When the Sr-Ca-Pt-Ag compound SrCaPtAg [#38] is calculated with r2SCAN, the reflectance (450 nm) is 45 %, the reflectance (550 nm) is 47 %, the reflectance (633 nm) is 54 % and the reflectance (650 nm) is 53 %. We ran r²SCAN+rVV10 on Bi3C2Y6 [#139] and found that its colour CIELAB (L*) is 69, its colour CIELAB (a*) is -2, its colour CIELAB (b*) is 0.00 and its colour CIELAB (C*) is 2. When Ba2Zn3Al4Si [P-4m2] is calculated with r2SCAN, the states at the Fermi level is 0.32 per eV per atom. When rubidium sodium thallium bromide (RbNaTl2Br4) [#10] is calculated with HSE06, the computed least direct gap is 3.71 eV, the computed band gap with spin-orbit coupling is 3.50 eV and the computed least direct gap with spin-orbit coupling is 3.50 eV.